{"compound": "Sn₂CGe(11-20)", "space_group": "R3m", "system": "film 7.7 angstroms in thickness", "method": "DFT-LDA", "remark": "doubtful: the gap is so narrow that the bands may be crossed or inverted", "computed direct gap Eg,dir [eV]": 0.295}
{"compound": "argutite (germanium dioxide)", "system": "substitutional chlorine on the oxygen site, 1 of 16 replaced", "method": "r2SCAN meta-GGA", "cell length a [Å]": 4.548, "lattice parameter c [Å]": 2.947, "average distance from the dopant site to its 3 nearest neighbors [Å]": 2.275, "relative variation of the volume per atom [%]": 8.610}
{"compound": "Bi4TeSe", "space_group": "P-3m1", "system": "Br substituting for Te, 16.7% Br", "method": "optB88-vdW", "remark": "doubtful", "density of electronic states g(E) within roughly 0.4 eV on either side of the Fermi level [states/eV per atom]": 0.421}
{"compound": "MoCoNiCu(100)", "space_group": "I-4m2", "system": "film 5.4 angstroms in thickness", "method": "PET-OMat-S (machine-learned potential)", "E_surf [J m-2]": 2.43}
{"compound": "rock-salt RbH", "space_group": "Fm-3m", "system": "neutral Rb vacancy, 32-atom cell", "method": "DFT (PBEsol)", "mean radial displacement of the defect's first coordination shell (positive outward) [Å]": 0.206, "largest atomic shift in the host crystal [Å]": 0.206}
{"compound": "GaAl2Sb3", "space_group": "P3m1", "system": "neutral Ga-on-Al antisite (site 2 of 2), 24-atom cell, from the pure elements", "method": "PET-OMAD-S (machine-learned potential)", "E_form [eV]": 0.00}
{"compound": "YSc2N3", "space_group": "Immm", "system": "(001) surface, 4.9 Å film", "method": "DFT (PBE)", "remark": "doubtful: it includes the strain energy of another functional's geometry", "E_surf [J m-2]": 3.16}
{"compound": "La4N2Se3", "space_group": "Pnnm", "system": "(100) surface, 14.4 Å film", "method": "DFT (PBE)", "E_surf [J m-2]": 0.95}
{"compound": "BaSrTiO₄(100)", "space_group": "I4mm", "system": "film 9.8 angstroms in thickness", "method": "r2SCAN meta-GGA", "ionization energy [eV]": 3.89}
{"compound": "PbSiGe₂(11-20)", "space_group": "R3m", "system": "film 4.2 angstroms in thickness", "method": "DFT (PBE)", "electron affinity (EA) [eV]": 4.14}
{"compound": "ordered NbAs₁.₅P₀.₅(100)", "space_group": "C2/m", "system": "film 13.8 angstroms in thickness", "method": "MACE-MPA-0 (machine-learned potential)", "E_surf [J m-2]": 0.94}
{"compound": "ordered GaAs₀.₅Sb₀.₅", "space_group": "Pmm2", "system": "neutral antimony antisite on the arsenic site (site 2 of 2), 24-atom cell, μi = μi(pure element)", "method": "PBE+D3(BJ)", "remark": "doubtful: it includes the strain energy of another functional's geometry", "E_form [eV]": 0.28}
{"compound": "VSnO4", "space_group": "Cmmm", "method": "DFT (PBEsol)", "density of electronic states g(E) within roughly 0.2 eV on either side of the Fermi level [states/eV per atom]": 0.315, "spin polarization P close to the Fermi level [%]": 99.99, "largest atomic spin magnetic moment [μB]": 1.000}
{"compound": "t-hafnium oxide(100)", "system": "film 5.4 angstroms in thickness", "method": "r2SCAN meta-GGA", "ionization energy [eV]": 4.94}
{"compound": "NaFeO₂ (sodium ferrite)", "space_group": "C2/m", "system": "substitutional lead on the sodium site, 1 of 8 replaced", "method": "DFT (PBEsol)", "cell length a [Å]": 5.351, "lattice constant b [Å]": 3.010, "lattice parameter c [Å]": 5.669, "average distance from the dopant site to its 6 nearest neighbors [Å]": 2.426, "relative variation of the volume per atom [%]": 3.048}
{"compound": "LaYTaNbO₈", "space_group": "P2", "method": "DFT (PBE)", "formation energy per atom [eV/atom]": -3.23}
{"compound": "KAuF₄ (potassium tetrafluoroaurate)", "space_group": "I4/mcm", "system": "neutral interstitial fluorine, periodic cell with 24 atoms", "method": "PBE+D3(BJ)", "net magnetic moment of the simulation cell (spin only) [μB]": 1, "largest atomic spin magnetic moment [μB]": 0.376}
{"compound": "CdMnSSe", "space_group": "R3m", "system": "(11-20) surface, 3.8 Å film", "method": "DFT-LDA", "remark": "not the ground state", "largest atomic spin magnetic moment [μB]": 4.594}
{"compound": "Ta₂WSi₆(001)", "space_group": "C222", "system": "film 6.5 angstroms in thickness", "method": "DFT (PBEsol)", "E_surf [J m-2]": 2.50}
{"compound": "Cu₂Al₃", "system": "(010) surface slab, t_film ≈ 9 Å, surface ∥ parent {331}_cubic, outermost Al → In", "method": "optB88-vdW", "workfunction [eV]": 3.97}
{"compound": "PdZnAl₆", "space_group": "Pmmm", "method": "DFT (PBE)", "density of electronic states g(E) within roughly 0.4 eV on either side of the Fermi level [states/eV per atom]": 0.347}
{"compound": "diamond-cubic germanium(110)", "space_group": "Fd-3m", "system": "film thickness: 6.0 Å, termination: H", "method": "DFT (PBE)", "γ (relative to bulk and molecular H₂) [J m-2]": 0.347}
{"compound": "Sn2SSe", "space_group": "Pmn21", "method": "HSE06 hybrid DFT", "computed direct gap Eg,dir [eV]": 1.481}
{"compound": "sapphire (alumina)", "system": "(0001) surface plane, film 6.5 angstroms in thickness", "method": "HSE06@PBE", "electron affinity (EA) [eV]": 1.55, "observed": "Al2O3 (phase not stated): electron affinity = 1.35 eV"}
{"compound": "Ge₂N₂O", "space_group": "Cmc2₁", "system": "neutral vacant nitrogen site, periodic cell with 30 atoms", "method": "HSE06@PBE", "computed largest eigenvalue gap in the neighborhood of the Fermi level [eV]": 1.696, "computed electronic gap between occupied and empty levels [eV]": 0.891, "net magnetic moment of the simulation cell (spin only) [μB]": 1, "largest atomic spin magnetic moment [μB]": 0.108}
{"compound": "marcasite-type chromium diantimonide(010)", "system": "film 6.8 angstroms in thickness", "method": "DFT-LDA", "workfunction [eV]": 4.71}
{"compound": "rock-salt calcium selenide(110)", "space_group": "Fm-3m", "system": "film 10.4 angstroms in thickness", "method": "r2SCAN meta-GGA", "E_surf [J m-2]": 0.91}
{"compound": "NbWSe₄", "space_group": "P-3m1", "system": "substitutional vanadium on the tungsten site, 1 of 6 replaced", "method": "GFN1-xTB (tight binding)", "density of electronic states g(E) within roughly 0.4 eV on either side of the Fermi level [states/eV per atom]": 0.686}
{"compound": "zinc-blende aluminum nitride(110)", "system": "film 6.2 angstroms in thickness", "method": "r2SCAN meta-GGA", "E_surf [J m-2]": 2.49}
{"compound": "Ti₄Pt₄Sn₃Pb", "space_group": "P-43m", "method": "DFT (PBE)", "average electron effective mass [m₀]": 0.60}
{"compound": "ordered SnS₁.₅Se₀.₅", "space_group": "Cm", "method": "r2SCAN+D3(BJ)", "formation energy per atom [eV/atom]": -0.54}
{"compound": "TiS₂ (titanium disulfide)", "space_group": "P-3m1", "method": "DFT (PBE)", "mean Fermi velocity ⟨vF⟩ [10⁵ m/s]": 3.411}